Simulation summary

the gas-phase dissociative electron attachment e⁻ + Se(SMe)2 → Se(SMe) + SMe⁻ was studied in PBE0-D3(BJ)//ωB97X-D3(BJ) (remark: not checked against measurements), where its thermochemical threshold at 0 K equals 0.41 eV.
Within PBE0-D3(BJ)//ωB97X-D3(BJ), the gas-phase ion-pair formation e⁻ + InCl3(thf) → InCl3⁻ + THF⁺ + e⁻ (thf: tetrahydrofuran) (remark: not checked against measurements) is found to have a thermochemical threshold at 0 K of 7.72 eV.
the gas-phase ion-pair dissociation e⁻ + SF<sub>4</sub>Br → SF<sub>4</sub>⁺ + Br⁻ + e⁻ was studied in PBE0-D3(BJ)//ωB97X-D3(BJ) (remark: not checked against measurements; a species has a lower, rearranged form; the neutral has a lower form), where its thermochemical threshold at 0 K equals 7.77 eV.
the gas-phase DI channel e⁻ + ReO<sub>2</sub>F<sub>2</sub> → 2e⁻ + ReOF<sub>2</sub>⁺ + O was studied in r2SCAN-D4//ωB97X-D3(BJ) (remark: not checked against measurements; a ground state's spin is unsure), where its thermochemical threshold at 0 K equals 15.51 eV.
the gas-phase ion-pair formation e⁻ + NiCp → Ni⁺ + Cp⁻ + e⁻ was studied in ωB97M-V//ωB97X-D3(BJ) (remark: not checked against measurements; unsure, as CCSD(T) disagrees), where its thermochemical threshold at 0 K equals 8.65 eV.
the gas-phase dissociative ionization e⁻ + AlMe2(CH2Ph) → AlMe(CH2Ph)⁺ (rearranged) + CH3 + 2 e⁻ was studied in r2SCAN-D4//ωB97X-D3(BJ) (remark: not checked against measurements), where its thermochemical threshold at 0 K equals 9.06 eV.
Within ωB97M-V//ωB97X-D3(BJ), the gas-phase dissociative electron attachment e⁻ + SeCl(SMe) → Se(SMe) + Cl⁻ (remark: not checked against measurements) is found to have a thermochemical threshold at 0 K of -1.21 eV.
Within CCSD(T)//ωB97X-D3(BJ), the fragmentation of gaseous GeH(OH)<sub>3</sub> into GeH(OH)<sub>2</sub> and OH⁻ upon electron capture (remark: not checked against measurements) is found to have a thermochemical threshold at 0 K of 2.84 eV.
the gas-phase dissociative ionization e⁻ + Ti(OMe)3 → Ti(OMe)2 + OCH3⁺ (rearranged) + 2 e⁻ was studied in B2GP-PLYP-D3(BJ)//ωB97X-D3(BJ) (remark: not checked against measurements), where its thermochemical threshold at 0 K equals 11.82 eV.
the gas-phase dissociative electron attachment e⁻ + Ir(acac)(cod) → Ir(cod)⁻ + acac (acac: acetylacetonato, cod: 1,5-cyclooctadiene) was studied in r2SCAN-D4//ωB97X-D3(BJ) (remark: not checked against measurements), where its thermochemical threshold at 0 K equals 4.60 eV.
the gas-phase dissociative ionization e⁻ + InMe2(vinyl) → InMe(vinyl) + CH3⁺ + 2 e⁻ was studied in ωB97M-V//ωB97X-D3(BJ) (remark: not checked against measurements), where its thermochemical threshold at 0 K equals 12.49 eV.
Within B2GP-PLYP-D3(BJ)//ωB97X-D3(BJ), dissociative electron ionisation of an isolated WH<sub>3</sub> molecule giving neutral WH<sub>2</sub>, H⁺ and 2 outgoing electrons (remark: not checked against measurements) is found to have a thermochemical threshold at 0 K of 16.44 eV.
Within B2GP-PLYP-D3(BJ)//ωB97X-D3(BJ), dissociative electron attachment to gas-phase LaBr<sub>3</sub> yielding Br⁻ and LaBr<sub>2</sub> (remark: not checked against measurements) is found to have a thermochemical threshold at 0 K of 1.39 eV.
Within ωB97M-V//ωB97X-D3(BJ), the gas-phase electron-impact dissociative ionization In(NH<sub>2</sub>)<sub>2</sub> + e⁻ → NH<sub>2</sub>⁺ + In(NH<sub>2</sub>) + 2e⁻ (remark: not checked against measurements) is found to have a thermochemical threshold at 0 K of 12.31 eV.
dissociative electron ionisation of an isolated SnClBr<sub>2</sub> molecule giving neutral SnClBr, Br⁺ and 2 outgoing electrons was studied in B2GP-PLYP-D3(BJ)//ωB97X-D3(BJ) (remark: not checked against measurements), where its thermochemical threshold at 0 K equals 13.01 eV.
Within ωB97M-V//ωB97X-D3(BJ), the gas-phase ion-pair formation e⁻ + AlH2(tBu) → AlH(tBu)⁺ + H⁻ + e⁻ (remark: not checked against measurements) is found to have a thermochemical threshold at 0 K of 9.12 eV.
the gas-phase dissociative ionization e⁻ + SiCl2(SMe) → SiCl(SMe) + Cl⁺ + 2 e⁻ was studied in ωB97M-V//ωB97X-D3(BJ) (remark: not checked against measurements), where its thermochemical threshold at 0 K equals 15.71 eV.
the gas-phase dissociative ionization e⁻ + CuH(acac) → CuH⁺ + acac + 2 e⁻ (acac: acetylacetonato) was studied in r2SCAN-D4//ωB97X-D3(BJ) (remark: not checked against measurements), where its thermochemical threshold at 0 K equals 12.39 eV.
the gas-phase dissociative electron attachment e⁻ + PH2(NEt2) → PH2 + NEt2⁻ was studied in ωB97M-V//ωB97X-D3(BJ) (remark: not checked against measurements), where its thermochemical threshold at 0 K equals 2.11 eV.
Within r2SCAN-D4//ωB97X-D3(BJ), the gas-phase dissociative electron attachment e⁻ + GeMe3(NEt2) → GeMe3 + NEt2⁻ (remark: not checked against measurements) is found to have a thermochemical threshold at 0 K of 2.27 eV.
the gas-phase dissociative ionization e⁻ + MoCp2Cl → MoCp2 + Cl⁺ + 2 e⁻ was studied in ωB97M-V//ωB97X-D3(BJ) (remark: not checked against measurements), where its thermochemical threshold at 0 K equals 16.48 eV.
the gas-phase ion-pair formation e⁻ + SnCpMe3 → SnCpMe2⁺ + CH3⁻ + e⁻ was studied in ωB97M-V//ωB97X-D3(BJ) (remark: not checked against measurements), where its thermochemical threshold at 0 K equals 8.78 eV.
dissociative electron ionisation of an isolated SiCl<sub>2</sub>(OH<sub>2</sub>) molecule giving neutral SiCl(OH<sub>2</sub>), Cl⁺ and 2 outgoing electrons was studied in CCSD(T)//ωB97X-D3(BJ) (remark: not checked against measurements), where its thermochemical threshold at 0 K equals 17.34 eV.
the gas-phase dissociative electron attachment e⁻ + P(NMe2) → P⁻ + NMe2 was studied in CCSD(T)//ωB97X-D3(BJ) (remark: not checked against measurements; spin-contaminated), where its thermochemical threshold at 0 K equals 2.09 eV.